Calculated properties

r2SCAN+rVV10 run on pristine Mo(110), gain peak (mostly the symmetric stretch of H bonded to Mo and Si) in the infrared difference spectrum (after less before, reacting groups only, field normal to the surface, 20 cm-1 line width) of the step SiH3(NiPr2) → SiH3* + NiPr2*, A_cell = 1.1 nm² (remark: such values missed their lab check in r2SCAN+rVV10; the product may have lower forms) finished: harmonic wavenumber = 1530 cm-1
r2SCAN+rVV10 run on short-circuited IrO2(100)/Hf0.5Zr0.5O2(001)/IrO2(100) capacitor with a polar Pca2_1 film and O-terminated electrodes, 8 cation planes thick, ordered alloy, rutile IrO2 strained to fit the film, abrupt single-domain model, polarization counted from cubic fluorite, with 1/2 N added for each outermost cation at its top interface, polarized toward the top interface, planes counted from the interface that the polarization points away from (remark: not checked against measurements) finished: mean cation Bader charge in cation plane 1 = 2.66 e, mean cation Bader charge in cation plane 2 = 2.67 e, mean cation Bader charge in cation plane 3 = 2.67 e, mean cation Bader charge in cation plane 4 = 2.67 e, mean cation Bader charge in cation plane 5 = 2.67 e, mean cation Bader charge in cation plane 6 = 2.67 e
r2SCAN+rVV10 run on free-standing (111) slab of nonpolar orthorhombic (Pbcn) Hf0.5Zr0.5O2 with 5 cation layers, alternating Hf/Zr planes, 2 F substituting for each of 2 O per 48 Å² per side, indexed to a 4.9 × 5.7 × 5.2 Å cell (remark: not checked against measurements) finished: effective coordination number in cation layer 1 (counted from the face with the higher vacuum level) = 5.4, effective coordination number in cation layer 2 (counted from the face with the higher vacuum level) = 5.8, effective coordination number in cation layer 3 (counted from the face with the higher vacuum level) = 5.8, effective coordination number in cation layer 4 (counted from the face with the higher vacuum level) = 5.8, effective coordination number in cation layer 5 (counted from the face with the higher vacuum level) = 5.3
TASK run on In-on-Si substitutional defect near the amorphous SiO2/amorphous InGaZnO4 heterointerface, within a-SiO2, 0.2 Å beyond interface 1, first shell of 4 O (remark: one site in one model; involves a charge at which the stack's own anions bond to each other; a charge may be bound only by the small cell; the same calculation in HSE06 missed its lab check) finished: effective correlation energy U (charge 0) = 0.96 eV
transition-state theory on r2SCAN+rVV10 run on Ge(111) surface with each topmost Ge atom bonded to one H atom, etch step (*Ge)GeCl3 + HF(g) + H2O(g) → *GeH + GeCl3F(g) + H2O(g) (HF breaking the last Ge-Ge back bond, with H2O as the proton's relay), 1.25 nm² slab model (remark: this method missed its lab check on barriers) finished: log10 of the rate constant of crossing the barrier in s⁻¹ (from the adsorbed state, 25 °C) = -26.7, log10 of the rate constant of crossing the barrier in s⁻¹ (from the adsorbed state, 250 °C) = -10.3, log10 of the rate constant of crossing the barrier in s⁻¹ (from the adsorbed state, 600 °C) = -1.5
r2SCAN molecular dynamics run on amorphous HfO2 loaded with 10.0 nm⁻² HCl, starting from the bare surface, recoil ejection of HCl from the surface, 0.4014 eV recoil of HCl as a whole along the outward surface normal, no covalent bonds to the surface, Cl 1.31 Å below the highest atom, 1.19 nm² cell, 0 K, single trajectory (remark: may be off, as the trajectory didn't conserve energy well; a learned potential made the glass) finished: rise of the HCl (at 35.8 fs) = 0.51 Å, rise of the HCl (at 74.8 fs) = 1 Å, rise of the HCl (at 119.8 fs) = 1.51 Å, rise of the HCl (at 169.3 fs) = 2.01 Å, rise of the HCl (at 224.8 fs) = 2.51 Å, rise of the HCl (at 286.3 fs) = 3.01 Å
binary-encounter-Bethe (BEB) theory on G0W0 levels//ωB97X-D3(BJ) run on gaseous B(CH2SiMe3)Cl2, name: dichloro(trimethylsilylmethyl)borane (remark: not checked against measurements) finished: electron-impact ionization rate coefficient (Maxwellian electrons, kT = 2 eV) = 4.2e-16 m³/s, electron-impact ionization rate coefficient (Maxwellian electrons, kT = 3 eV) = 4.1e-15 m³/s, electron-impact ionization rate coefficient (Maxwellian electrons, kT = 5 eV) = 3e-14 m³/s, electron-impact ionization rate coefficient (Maxwellian electrons, kT = 10 eV) = 1.7e-13 m³/s
HSE06 on r2SCAN geometries run on non-crystalline Ga-Zn oxide of metal composition Ga:Zn = 1:5, O atom (bonded to 1 Ga and 2 Zn; 2.95 Å from the defect) at an O vacancy holding one H (charge +1; as H on metal; the missing O was bonded to 1 Ga and 3 Zn; nearest metals Ga at 1.8 Å, Zn at 2.1 Å, Zn at 2.6 Å, Zn at 2.8 Å and Ga at 3.2 Å) (remark: such values missed their lab check; a learned potential made the glass) finished: quadrupole coupling C_Q of ¹⁷O = 5.28 MHz
r2SCAN + one-dimensional multiphonon theory with HSE06 coupling run on c-Si, defect pair of substitutional Au and substitutional Bi, N↑ − N↓ equivalent to 0 μB at q = 0 and 1 μB at q = -1 (remark: the spin is unsure; from an extrapolated curve; other routes probably dominate; such values missed their lab check badly, and real capture can be far faster) finished: direct multiphonon capture cross-section at 300 K (hole capture at charge -1) = 2e-19 cm²
rev-vdW-DF2 run on surface reaction Al(C2H5)F_ads → AlF_ads + C2H5_ads at the Al/Ru-terminated (110) surface of RuAl finished: Al-C distance in the transition state (breaking bond) = 3.20 Å, magnitude of the transition state's imaginary frequency (rigid slab) = 178 cm-1, net Bader charge on the adsorbate in the transition state = 0.53 e, zero-point correction to the forward barrier = -0.05 eV
r²SCAN run on non-crystalline In-Ga oxide of metal composition In:Ga = 1:1, O atom (bonded to 2 In and 1 Ga; 2.24 Å from the defect) at an O vacancy (charge +2; the missing O was bonded to 1 In and 2 Ga; nearest metals In at 2.2 Å, Ga at 2.4 Å, Ga at 2.8 Å, In at 2.9 Å and In at 3.4 Å) (remark: not checked against measurements; a learned potential made the glass; includes a lasting rearrangement of the glass; without the cell's charged background, about 0.2 eV higher per unit of positive charge; with the core hole its sign may differ) finished: initial-state O 1s binding-energy shift (relative to its element's mean in the defect-free film) = -0.28 eV, initial-state O 1s binding-energy shift (relative to the same atom without the defect) = 0.24 eV
r2SCAN+rVV10 run on NO over fluorinated β-Ga2O3(010) bearing F at 2.9 nm⁻² in terminal and 8.7 nm⁻² in bridging sites, 0.73 intact molecules per nm² (remark: the surface is metastable, as it has a lower form) finished: deformation energy of the surface = 0.14 eV, deformation energy of the adsorbate = 0.01 eV, interaction energy of the deformed adsorbate and surface = -0.90 eV, nonlocal dispersion term of the adsorption energy = -0.13 eV, zero-point energy change on adsorption = 0.06 eV, highest harmonic wavenumber of the adsorbate = 1979 cm-1
r2SCAN with HSE06 band edges run on InAl3As4 (space group P-43m), Ca substituting for In, alloy with ordered site occupancies (remark: a further charge may be stable; this method missed its lab check) finished: highest stable charge = 0.00 e, lowest stable charge = -1 e
HSE06 on r2SCAN+rVV10 geometries run on tetragonal (P42/nmc) Hf0.75Zr0.25O2:La with La at a cation-site fraction of 6.25% and compensating V_O at an O-site fraction of 1.56%, zero stress, one Hf23Zr7La2O63 special quasirandom structure (SQS) (remark: not checked against measurements; the tetragonal cell is distorted, and is tetragonal only on average) finished: calculated band gap (counting any defect levels) = 5.41 eV
r2SCAN+rVV10 run on TiSi2O6 in non-crystalline form, one CH4 molecule, at one cell's bottleneck, in a ring of 4 Ti, 4 Si and 8 O atoms, centred 1.79 Å from the nearest atom of the undisturbed glass, closest contact H to O 2.20 Å, at the transition state (remark: a learned potential made the glass; bonds of the glass change) finished: Bader charge of the molecule = 0.00 e, longest bond length in the molecule = 1.086 Å, largest displacement of an atom of the glass = 1.03 Å, strain energy of the glass = 1.27 eV
DD-RSH-CAM run on YAl3N4 (space group Cm), B interstitial, alloy with ordered site occupancies (remark: a lower state may be missing; a charge may not be stable; this method missed its lab check) finished: transition level above valence band (+2/+1) = 3.04 eV, transition level below conduction band (+2/+1) = 1.22 eV